Simulation summary

formula, space group, system, theory, result
Ba6PdP, C2/m, -, r2SCAN+rVV10, exfoliation energy 39.0 meV Å⁻²; exfoliation energy per atom 292 meV/atom; Fermi-level DOS of the isolated layer 1.63 per eV per atom; work function of the layer 2.44 eV; monolayer thickness between outermost atomic centers 4.16 Å
Ca2RhB, R3m, -, r2SCAN+rVV10, exfoliation energy 84.3 meV Å⁻²; exfoliation energy per atom 246 meV/atom; Fermi-level DOS of the isolated layer 0.54 per eV per atom; work function of the layer 3.60 eV; monolayer thickness between outermost atomic centers 3.93 Å
P2O3 (phosphorus trioxide), No. 4, layer: kind 1 of 2, r2SCAN+rVV10, exfoliation energy 14.8 meV Å⁻²; exfoliation energy per atom 52 meV/atom; rigid-layer exfoliation energy 17.8 meV Å⁻²; monolayer ionization energy 6.58 eV
NbSe2 (niobium diselenide), No. 187, -, r2SCAN+rVV10, exfoliation energy 14.1 meV Å⁻²; exfoliation energy per atom 49 meV/atom; exfoliation energy E_exf referenced to a more stable stacking sequence 22.4 meV Å⁻²; monolayer ionization energy 5.61 eV
Co1 Fe1 La2, No. 160, -, r2SCAN+rVV10, exfoliation energy 64.6 meV Å⁻²; exfoliation energy per atom 228 meV/atom; Fermi-level DOS of the isolated layer 0.49 per eV per atom; work function of the layer 2.86 eV; single-layer total magnetization 3.17 μB per formula unit
O1 Sb1 Se1, No. 5, -, r2SCAN+rVV10, exfoliation energy 22.2 meV Å⁻²; exfoliation energy per atom 110 meV/atom; monolayer ionization energy 5.32 eV
In1 Sn1 Te3, No. 12, -, r2SCAN+rVV10, exfoliation energy 21.7 meV Å⁻²; exfoliation energy per atom 63 meV/atom; Fermi-level DOS of the isolated layer 0.23 per eV per atom; work function of the layer 5.11 eV; monolayer thickness between outermost atomic centers 9.21 Å
Cu2As2Se5, C2/m, -, r2SCAN+rVV10, exfoliation energy 20.6 meV Å⁻²; exfoliation energy per atom 52 meV/atom; Fermi-level DOS of the isolated layer 0.31 per eV per atom; work function of the layer 5.17 eV; monolayer thickness between outermost atomic centers 6.15 Å
PbI2 (lead iodide), No. 164, -, r2SCAN+rVV10, exfoliation energy 11.4 meV Å⁻²; exfoliation energy per atom 68 meV/atom; monolayer ionization energy 6.62 eV
Bi1 Ni2 Se2, No. 194, -, r2SCAN+rVV10, exfoliation energy 30.7 meV Å⁻²; exfoliation energy per atom 77 meV/atom; Fermi-level DOS of the isolated layer 0.45 per eV per atom; work function of the layer 5.46 eV; monolayer thickness between outermost atomic centers 4.90 Å
Br2 Pb2 Te1, No. 164, -, r2SCAN+rVV10, exfoliation energy 12.7 meV Å⁻²; exfoliation energy per atom 45 meV/atom; monolayer ionization energy 6.54 eV; electron affinity of the monolayer 4.36 eV
Co1 Mn1 Y2, No. 160, -, r2SCAN+rVV10, exfoliation energy 94.9 meV Å⁻²; exfoliation energy per atom 312 meV/atom; Fermi-level DOS of the isolated layer 0.87 per eV per atom; vacuum potential jump across the isolated layer 0.06 eV; single-layer total magnetization 3.27 μB per formula unit
P1 S1 Sc1 Se3, No. 2, -, r2SCAN+rVV10, exfoliation energy 15.4 meV Å⁻²; exfoliation energy per atom 55 meV/atom; monolayer ionization energy 6.28 eV; electron affinity of the monolayer 4.64 eV
C10H10O5Pb, No. 2, -, r2SCAN+rVV10, exfoliation energy 11.9 meV Å⁻²; exfoliation energy per atom 12 meV/atom; rigid-layer exfoliation energy 14.3 meV Å⁻²
O9 Se2 V2, No. 14, -, r2SCAN+rVV10, exfoliation energy 23.5 meV Å⁻²; exfoliation energy per atom 56 meV/atom; monolayer ionization energy 7.86 eV; electron affinity of the monolayer 5.51 eV; monolayer thickness between outermost atomic centers 4.26 Å
C2H12ClNNa2O8P2, No. 11, -, r2SCAN+rVV10, exfoliation energy 49.2 meV Å⁻²; exfoliation energy per atom 49 meV/atom; rigid-layer exfoliation energy 62.0 meV Å⁻²; monolayer ionization energy 6.03 eV; electron affinity of the monolayer 0.70 eV
Cd1 F2 O2 Pb2, No. 12, -, r2SCAN+rVV10, exfoliation energy 27.9 meV Å⁻²; exfoliation energy per atom 93 meV/atom; monolayer ionization energy 5.99 eV; electron affinity of the monolayer 2.10 eV
ZrHTeI, R3m, -, r2SCAN+rVV10, exfoliation energy 21.5 meV Å⁻²; exfoliation energy per atom 66 meV/atom; vacuum potential jump across the isolated layer 1.24 eV; monolayer thickness between outermost atomic centers 4.03 Å
IrTeSe4, C2/m, -, r2SCAN+rVV10, exfoliation energy 23.1 meV Å⁻²; exfoliation energy per atom 99 meV/atom; Fermi-level DOS of the isolated layer 0.67 per eV per atom; work function of the layer 5.11 eV; monolayer thickness between outermost atomic centers 3.04 Å
Ac2 Br8 Cd1, No. 12, -, r2SCAN+rVV10, exfoliation energy 11.3 meV Å⁻²; exfoliation energy per atom 57 meV/atom; exfoliation energy E_exf referenced to a more stable stacking sequence 12.5 meV Å⁻²
Cl8 Cu2 Ga2 Se7, No. 15, -, r2SCAN+rVV10, exfoliation energy 16.4 meV Å⁻²; exfoliation energy per atom 55 meV/atom; monolayer ionization energy 5.83 eV; electron affinity of the monolayer 4.00 eV; monolayer thickness between outermost atomic centers 10.11 Å
C1 Mn1 O7 S1, No. 11, -, r2SCAN+U+rVV10, exfoliation energy 32.7 meV Å⁻²; exfoliation energy per atom 50 meV/atom; monolayer ionization energy 9.35 eV; electron affinity of the monolayer 8.84 eV
Bi2 Se1 Te2, No. 166, -, r2SCAN+rVV10, exfoliation energy 18.3 meV Å⁻²; exfoliation energy per atom 59 meV/atom; monolayer ionization energy 5.65 eV
FeSe2 (iron diselenide), No. 64, -, r2SCAN+rVV10, exfoliation energy 22.7 meV Å⁻²; exfoliation energy per atom 78 meV/atom; exfoliation energy E_exf referenced to a more stable stacking sequence 23.6 meV Å⁻²; Fermi-level DOS of the isolated layer 0.54 per eV per atom; work function of the layer 5.24 eV